DFT results

Task: estimate the PET-MAD-S 1.6 (machine-learned potential) result for VScLaAsO8 (I-4m2, #119).
Answer: Debye temperature Θ_D from the average sound velocity 456.7 K

Q: What does PET-MAD-S 1.6 (machine-learned potential) give for a substitutional Bi impurity at the Ge site (site 1 of 3) in Au3MgBa2Ge4 (P-4m2, #115) (substitution level 1/16)?
A: The ΔE_sub is 0.18 eV.

Q: What does SCAN+rVV10 give for a neutral Ba vacancy (site 1 of 2) in NbBiBa2O6 (R3, #146) (vs. pure elements, 30 atoms/cell) (remark: doubtful: it includes the strain energy of another functional's geometry)?
A: The E_form is 7.09 eV.

Task: estimate the HSE06 result for a substitutional Fe impurity at the vanadium site in tetragonal lanthanum vanadate (substitution level 1/6) (remark: doubtful: two programs disagree under PBEsol).
Answer: ΔE_sub 6.75 eV